Calculated properties

* NbSeSH (space group R3m), [112̄0] axis strained uniaxially by -3%: r²SCAN+D3(BJ) atomic volume 15.5 Å³ per atom
* SbAlB2P4 (space group P3m1): PET-MAD-S 1.6 (machine-learned potential) lowest zone-center optical phonon frequency (negative if imaginary) 62.06 1/cm
* Fe2Rh5Pt (space group I4/mmm), +1.5% biaxial strain in the (001) plane: OFR2 theoretical energy gap 0.00 eV
* ZnCuAgY₃Cd₃ (space group P6̄): PET-OMat-S (machine-learned potential) Voigt–Reuss–Hill shear modulus 27.28 GPa, VRH Young's modulus 72.17 GPa, second-order elastic constant C11 98.99 GPa, second-order elastic constant C12 45.17 GPa, second-order elastic constant C13 58.88 GPa, second-order elastic constant C33 86.72 GPa
* PtRuTaMg (space group F4̄3m): MACE-MPA-0 (machine-learned potential) atomic volume 15.7 Å³ per atom
* NaNCO (space group R3m): DFT-PBEsol harmonic mean of the directional hole effective masses 2.446 m_e
* Ga₂ZnCu₂S₅ (space group Cm), ε_biax = +1.2% in the (010) plane: DFT-r2SCAN harmonic mean of the directional hole effective masses 0.794 m_e, strain energy per atom 2.575 meV per atom, mean in-plane stress σ_∥ (positive = tensile) 1.866 GPa
* HgNa₂GeS₄ (space group I4̄2m): DFT-PBEsol E_form -0.66 eV atom⁻¹
* WTa₂Ge₂ (space group P4/mbm), ε_biax = +3% in the (001) plane: DFT-PBEsol atomic volume 16.3 Å³ per atom
* tungsten silicide (WSi₂) (space group Cmcm): RPA@r²SCAN E_form 0.02 eV atom⁻¹ [observed: WSi2 (I4/mmm): formation enthalpy = -91.8 kJ/mol, or -0.317 eV/atom]
* ordered MgS₀.₆Te₀.₄ (space group Immm): r²SCAN+rVV10 theoretical energy gap 0.83 eV
* CuOF (space group C2/m): DFT-PBEsol net magnetization 0.27 Bohr magnetons per atom
* Pt₉RuW₂ (space group P4/mmm): r²SCAN-L E_form -0.02 eV atom⁻¹
* Co6GaAl5 (space group Cmmm), +0.5% biaxial strain in the (001) plane: optPBE-vdW density of states within about 0.4 eV of the Fermi energy 0.524 states/eV per atom
* Pd₇Pt₃Fe₂ (space group C2/m), applied [010]–[100] shear of +5.4%: DFT-HSE06 theoretical energy gap 0.00 eV
* ordered CdAl₁.₅Ga₀.₅Te₄ (space group C2): DFT-HSE06 E_form -0.57 eV atom⁻¹